Simulation summary

formula	space group	case	functional	remark	result
Mo5Pt3	Cmmm	-	HSE03	-	volume 15.1 Å3/atom
AlTlPAs	P-4m2, #115	-	DFT-r2SCAN	-	lowest zone-centre optic mode frequency (negative when imaginary) 37.68 cm⁻¹
Lu2ZnIn	P4/mmm	-	DFT-r2SCAN	-	unit-cell parameter a 3.532 angstrom; length of lattice vector c 7.239 angstrom; mass density 9.746 g cm⁻³; mean nearest-neighbour (NN) spacing 3.045 angstrom; mean interatomic distance between lutetium and its 13 nearest neighbouring atoms 3.243 angstrom
Ba4Zr3PbO12	Im-3m	+1.6% uniaxial strain along [111]	r²SCAN+rVV10	-	energy difference ΔE with respect to the unstrained lattice 2.531 meV/atom; uniaxial normal stress (compression negative) 3.387 GPa
Pt<sub>3</sub>TiSc<sub>2</sub>	Immm, #71	-	DFT-r2SCAN	without LO-TO splitting	highest Γ-point phonon frequency 270 cm⁻¹
Ag<sub>3</sub>AuLa<sub>2</sub>	Pmm2, #25	pressurized to 3 GPa	OFR2	-	DOS within ~0.2 eV of E<sub>F</sub> 0.838 states/eV per atom
VTi<sub>2</sub>CN<sub>2</sub>	I4/mmm, #139	-	optB88-vdW	-	formation energy -1.53 eV per atom
Hf<sub>3</sub>CN<sub>2</sub>	P-62m, #189	-	DFT-HSE06	doubtful: it includes the strain energy of another functional's geometry	formation energy -0.98 eV per atom